cadmium telluride, diffusion of tellurium-site chlorine via tellurium vacancies, charge state +1 by RPA+ on HSE06's orbitals (remark: The lowest form's or the saddle's largest moves, in the smaller cell and then in HSE06, add up to over 0.8 Å, so HSE06's value is less sure; this method missed its lab check) -> E_mig for diffusion in three dimensions 1.57 eV
2H-molybdenum diselenide, molybdenum vacancy, growth conditions giving the lowest defect formation energy by r2SCAN+rVV10 with HSE06 band edges (remark: The perfect crystal gains by a distortion that a defect or a carrier set off in another calculation, so it is probably unstable at 0 K, and these numbers are for the undistorted form) -> defect formation energy of the -4 charge state for E_F at the valence band edge 8.03 eV
CuScW2O8 in P-1, (1-11) surface, ending in O over O and O, from the bulk band edges by r²SCAN -> conduction band minimum below the vacuum level 4.76 eV
B2CS in I-42d, no. 122, sulfur vacancy by DD-RSH-CAM (remark: further charges may be stable) -> (2+/+) charge transition level above the VBM 0.46 eV, (2+/+) charge transition level below the CBM 1.85 eV, (+/0) charge transition level above the VBM 0.96 eV, (+/0) charge transition level below the CBM 1.35 eV